{"compound": "SnV4O12", "space_group": "C2", "method": "HSE06 hybrid DFT", "ΔE_f [eV/atom]": -2.22}
{"compound": "Np4Tc7Ge6", "space_group": "Im-3m", "method": "r2SCAN meta-GGA", "ΔE_f [eV/atom]": -0.46}
{"compound": "Mo4NiGe3", "space_group": "I4/mcm", "method": "r2SCAN meta-GGA", "ΔE_f [eV/atom]": -0.14}
{"compound": "Sr3Rh2", "space_group": "P4/mbm", "method": "r2SCAN meta-GGA", "ΔE_f [eV/atom]": -0.10}